{"formula": "isolated neutral Cr–Os atom pair", "case": "unrestricted formalism, lowest electronic state obtained", "xc": "scalar-relativistic Hartree-Fock", "remark": "unlike r2SCAN's", "net number of unpaired spins at a separation of 0.45 Å": 4}
{"formula": "an isolated pair of neutral Be and Mo atoms", "case": "lowest electronic state found, spin-unrestricted", "xc": "scalar-relativistic r²SCAN", "net number of unpaired spins at a separation of 0.1 Å": 2, "net number of unpaired spins at a separation of 0.125 Å": 2, "net number of unpaired spins at a separation of 0.15 Å": 2, "net number of unpaired spins at a separation of 0.2 Å": 2, "net number of unpaired spins at a separation of 0.25 Å": 2, "net number of unpaired spins at a separation of 0.3 Å": 2}
{"formula": "isolated neutral Al–Ag atom pair", "case": "unrestricted formalism, lowest electronic state obtained", "xc": "scalar-relativistic r²SCAN", "net number of unpaired spins at a separation of 1.1 Å": 2, "net number of unpaired spins at a separation of 1.2 Å": 2, "net number of unpaired spins at a separation of 1.3 Å": 2, "net number of unpaired spins at a separation of 1.4 Å": 2, "net number of unpaired spins at a separation of 1.5 Å": 0.00, "net number of unpaired spins at a separation of 1.6 Å": 0.00}
{"formula": "an isolated pair of neutral P and Re atoms", "case": "lowest electronic state found, spin-unrestricted", "xc": "scalar-relativistic r²SCAN", "remark": "spin-contaminated, so the true ground state's may differ", "net number of unpaired spins at a separation of 1.4 Å": 0.00, "net number of unpaired spins at a separation of 1.5 Å": 0.00, "net number of unpaired spins at a separation of 1.6 Å": 0.00, "net number of unpaired spins at a separation of 1.8 Å": 0.00, "net number of unpaired spins at a separation of 2 Å": 2}
{"formula": "isolated neutral Ge–Ru atom pair", "case": "unrestricted formalism, lowest electronic state obtained", "xc": "scalar-relativistic ωB97M-V", "remark": "unlike r2SCAN's", "net number of unpaired spins at a separation of 0.3 Å": 2, "net number of unpaired spins at a separation of 0.5 Å": 0.00, "net number of unpaired spins at a separation of 1.5 Å": 0.00, "net number of unpaired spins at a separation of 1.6 Å": 0.00}
{"formula": "isolated neutral Cr–Se atom pair", "case": "unrestricted formalism, lowest electronic state obtained", "xc": "scalar-relativistic Hartree-Fock", "remark": "unlike r2SCAN's", "net number of unpaired spins at a separation of 1.3 Å": 6, "net number of unpaired spins at a separation of 1.4 Å": 6}
{"formula": "an isolated pair of neutral Na and Ru atoms", "case": "lowest electronic state found, spin-unrestricted", "xc": "scalar-relativistic Hartree-Fock", "remark": "unlike r2SCAN's", "net number of unpaired spins at a separation of 0.5 Å": 3, "net number of unpaired spins at a separation of 0.6 Å": 3, "net number of unpaired spins at a separation of 1.6 Å": 3}
{"formula": "isolated neutral Ta–W atom pair", "case": "unrestricted formalism, lowest electronic state obtained", "xc": "scalar-relativistic r²SCAN", "remark": "spin-contaminated, so the true ground state's may differ", "net number of unpaired spins at a separation of 0.45 Å": 1, "net number of unpaired spins at a separation of 0.5 Å": 1, "net number of unpaired spins at a separation of 2 Å": 1}
{"formula": "isolated neutral C–Ba atom pair", "case": "unrestricted formalism, lowest electronic state obtained", "xc": "scalar-relativistic r²SCAN", "net number of unpaired spins at a separation of 0.15 Å": 2, "net number of unpaired spins at a separation of 0.2 Å": 2, "net number of unpaired spins at a separation of 0.25 Å": 2, "net number of unpaired spins at a separation of 0.3 Å": 0.00, "net number of unpaired spins at a separation of 0.35 Å": 0.00, "net number of unpaired spins at a separation of 0.4 Å": 0.00}
{"formula": "isolated neutral Nb–Hf atom pair", "case": "unrestricted formalism, lowest electronic state obtained", "xc": "scalar-relativistic Hartree-Fock", "remark": "unlike r2SCAN's", "net number of unpaired spins at a separation of 1.5 Å": 3, "net number of unpaired spins at a separation of 1.6 Å": 3, "net number of unpaired spins at a separation of 1.8 Å": 3}
{"formula": "isolated neutral Y–I atom pair", "case": "unrestricted formalism, lowest electronic state obtained", "xc": "scalar-relativistic r²SCAN", "net number of unpaired spins at a separation of 0.35 Å": 2, "net number of unpaired spins at a separation of 0.4 Å": 0.00, "net number of unpaired spins at a separation of 0.45 Å": 0.00, "net number of unpaired spins at a separation of 0.5 Å": 4, "net number of unpaired spins at a separation of 0.6 Å": 0.00, "net number of unpaired spins at a separation of 0.7 Å": 0.00}
{"formula": "isolated neutral Ca–Co atom pair", "case": "unrestricted formalism, lowest electronic state obtained", "xc": "scalar-relativistic r²SCAN", "net number of unpaired spins at a separation of 0.5 Å": 1, "net number of unpaired spins at a separation of 0.6 Å": 1, "net number of unpaired spins at a separation of 0.7 Å": 1, "net number of unpaired spins at a separation of 0.8 Å": 1, "net number of unpaired spins at a separation of 0.9 Å": 1, "net number of unpaired spins at a separation of 1 Å": 1}
{"formula": "isolated neutral B–Mg atom pair", "case": "unrestricted formalism, lowest electronic state obtained", "xc": "scalar-relativistic MP2", "remark": "unlike r2SCAN's", "net number of unpaired spins at a separation of 0.25 Å": 1}
{"formula": "an isolated pair of neutral He and Fe atoms", "case": "lowest electronic state found, spin-unrestricted", "xc": "scalar-relativistic MP2", "remark": "unlike r2SCAN's", "net number of unpaired spins at a separation of 0.7 Å": 2}
{"formula": "isolated neutral S–Te atom pair", "case": "unrestricted formalism, lowest electronic state obtained", "xc": "scalar-relativistic r²SCAN", "net number of unpaired spins at a separation of 1.4 Å": 2, "net number of unpaired spins at a separation of 1.5 Å": 2, "net number of unpaired spins at a separation of 1.6 Å": 2, "net number of unpaired spins at a separation of 1.8 Å": 2, "net number of unpaired spins at a separation of 2 Å": 2, "net number of unpaired spins at a separation of 2.2 Å": 2}
{"formula": "isolated neutral Mo–Ag atom pair", "case": "unrestricted formalism, lowest electronic state obtained", "xc": "scalar-relativistic r²SCAN", "net number of unpaired spins at a separation of 2.2 Å": 5, "net number of unpaired spins at a separation of 2.4 Å": 5}
{"formula": "an isolated pair of neutral Ge and Mo atoms", "case": "lowest electronic state found, spin-unrestricted", "xc": "scalar-relativistic CCSD(T)", "remark": "unlike r2SCAN's", "net number of unpaired spins at a separation of 1.2 Å": 0.00, "net number of unpaired spins at a separation of 1.3 Å": 2}
{"formula": "an isolated pair of neutral Ti and Bi atoms", "case": "lowest electronic state found, spin-unrestricted", "xc": "scalar-relativistic LDA", "remark": "unlike r2SCAN's", "net number of unpaired spins at a separation of 1.8 Å": 1, "net number of unpaired spins at a separation of 2 Å": 1}
{"formula": "isolated neutral Si–In atom pair", "case": "unrestricted formalism, lowest electronic state obtained", "xc": "scalar-relativistic MP2", "remark": "unlike r2SCAN's", "net number of unpaired spins at a separation of 2 Å": 1}
{"formula": "isolated neutral Au–Hg atom pair", "case": "unrestricted formalism, lowest electronic state obtained", "xc": "scalar-relativistic ωB97M-V", "remark": "unlike r2SCAN's", "net number of unpaired spins at a separation of 0.45 Å": 3}
{"formula": "an isolated pair of neutral Al and Cr atoms", "case": "lowest electronic state found, spin-unrestricted", "xc": "scalar-relativistic Hartree-Fock", "remark": "unlike r2SCAN's", "net number of unpaired spins at a separation of 2 Å": 7, "net number of unpaired spins at a separation of 2.2 Å": 7, "net number of unpaired spins at a separation of 2.4 Å": 7}
{"formula": "isolated neutral Mn–Cu atom pair", "case": "unrestricted formalism, lowest electronic state obtained", "xc": "scalar-relativistic LDA", "remark": "unlike r2SCAN's", "net number of unpaired spins at a separation of 1.2 Å": 2}
{"formula": "isolated neutral Pd–Bi atom pair", "case": "unrestricted formalism, lowest electronic state obtained", "xc": "scalar-relativistic r²SCAN", "remark": "spin-contaminated, so the true ground state's may differ", "net number of unpaired spins at a separation of 0.6 Å": 1}
{"formula": "an isolated pair of neutral Si and Mo atoms", "case": "lowest electronic state found, spin-unrestricted", "xc": "scalar-relativistic CCSD(T)", "remark": "less sure, as one determinant describes the pair poorly; unlike r2SCAN's", "net number of unpaired spins at a separation of 1.3 Å": 2}